First-principles data

Crystal; Symmetry; System; Theory; Remark; Result
tetragonal YRh4Ge2; P42/mnm; -; optB88-vdW; doubtful: it includes the strain energy of another functional's geometry; enthalpy of formation -0.61 eV per atom
orthorhombic ZrSnSe4; Cmc21; -; PET-MAD-S 1.6+D3(BJ) (machine-learned potential); -; "modulus of rigidity (Hill average) 16.64 GPa; E_VRH 40.47 GPa; Poisson's ratio from the Hill-averaged bulk and shear moduli 0.216"
triclinic ordered ZnS0.5Se0.5; P1; neutral antisite Se on the S sublattice (Se_S) (site 2 of 3), relative to the pure elements, supercell of 36 atoms; PBEsol+D3; doubtful: it includes the strain energy of another functional's geometry; energy of formation 0.49 eV
monoclinic ordered In0.75Ga0.25Se0.5S0.5; Cm; neutral interstitial S (S_i), relative to the pure elements, supercell of 24 atoms; HSE06+D3(BJ); doubtful: it includes the strain energy of another functional's geometry; energy of formation 0.80 eV
orthorhombic Rh3Ni5; Cmmm; -; DFT (PBEsol); doubtful; total magnetic moment per atom 0.23 μ_B/atom
cubic CaTiIrGa; F-43m; -; r2SCAN+SOC; doubtful; average electron effective mass 0.94 m_0
Cd2Zn4S5Se; Cm; neutral Se interstitial, 36-atom cell, from the pure elements; hybrid DFT (HSE06); -; energy of formation 1.87 eV
ScRh3; Pm-3m; (311) surface, 3.5 Å film; PET-OMAD-S (machine-learned potential); -; E_surf 2.32 J/m²
cubic K2MnH6; Fm-3m; -; MS0; -; total magnetic moment per atom 0.33 μ_B/atom
tetragonal AgBF5; P4/n; -; DFT (r2SCAN); -; density of states N(E) averaged over approximately EF ± 0.4 eV 0.107 states/eV per atom
tetragonal Ag9Zn2Al; P4/mmm; neutral antisite Zn on the Ag sublattice (Zn_Ag) (site 2 of 4), 24 atoms per supercell; vdW-DF3-opt2; -; density of states N(E) averaged over approximately EF ± 0.4 eV 0.314 states/eV per atom
monoclinic Ba5TaN4F2; Cm; -; hybrid DFT (HSE06); -; density of states N(E) averaged over approximately EF ± 0.4 eV 0.166 states/eV per atom
trigonal ordered SnS1.5Se0.5; P3m1; Cl-for-S substitution (Cl_S) (site 4 of 6), sublattice concentration 1/18; DFT (r2SCAN); -; "computed widest DOS gap near the Fermi level EF 0.698 eV; computed energy of the lowest unoccupied state relative to the highest occupied state 0.000 eV"
cubic AuInSb; F-43m; neutral antisite Sb on the Au sublattice (Sb_Au), relative to the pure elements, supercell of 48 atoms; optB88-vdW; doubtful: it includes the strain energy of another functional's geometry; energy of formation 1.05 eV
LiRuO3; P21/m; (001) surface, 14.2 Å film; DFT (r2SCAN); -; E_surf 0.92 J/m²
FrAg2CuSe2; C2/m; neutral Ag-on-Cu antisite, 24-atom cell; DFT (r2SCAN); -; largest host-atom relaxation distance 0.237 Å